Simulation summary

amorphous SiO2 with 4.1 OH per nm², reaction Ru(acac)2(CO)2 → Ru(acac)2(CO)* + CO (Ru(acac)2(CO)2 = bis(acetylacetonato)dicarbonylruthenium) at a full inhibitor layer of (dimethylamino)trimethylsilane (bound by SiMe3(NMe2) + H* → SiC3H9* + C2H7N; 2.8 per nm²), less one molecule per cell,, 1.45 nm² cell by rev-vdW-DF2//r2SCAN+rVV10 (remark: not checked against measurements; an unconfirmed saddle; crowded by its periodic images; one patch of a glass that a learned potential made; the slab has a lower form) → ETS − EIS, with the adsorbed state as initial state (IS) 2.16 eV
Si(111), with one H on each top Si atom, etch step (*Si)3SiH + F2(g) → (*Si)3SiF + HF(g) (F2 replacing H), 1.15 nm² cell by r2SCAN+rVV10 (remark: this method missed its lab check on barriers; a lower path may exist; no saddle was found) → ETS − EIS 0.00 eV, overall activation barrier including product desorption (maximum energy increase from any state to a subsequent one) 0.14 eV